DFT results

r2SCAN predicts that Ca2MnTaO6 (P21/m) has an incompressibility of 160 GPa.
r2SCAN predicts that LN-type zinc metatitanate has a ΔEf of -2.63 eV atom⁻¹. As measured, ZnTiO3 (R-3) has a formation enthalpy of -309.1 kcal/mol, or -2.681 eV/atom (298 K).
r2SCAN gives orthorhombic divanadium phosphide (V2P) (Pnma, orthorhombic) a mass per unit volume of 5.86 g cm⁻³, an energy relative to competing phases of -9 meV atom⁻¹, a cohesive energy of 5.10 eV atom⁻¹ and a Fermi-level density of states of 0.65 per eV per atom.
r2SCAN predicts that YAuO2 (P63/mmc) has a net spin moment of 0.00 μ_B/atom.